First-principles data

crystal; space group; method; Debye temperature Θ_D from the average sound velocity [K]
MgZnZrTiN4; P2/m; PET-MAD-S 1.6 (machine-learned potential); 704.6